Computed values

We ran r2SCAN with HSE06 band edges on $\mathrm{H_{i}}$ in B3 AlAs (at the chemical potential limit most favorable to the defect) and found that its defect formation energy with E$_{F}$ halfway between the VBM and CBM is 2.13 eV.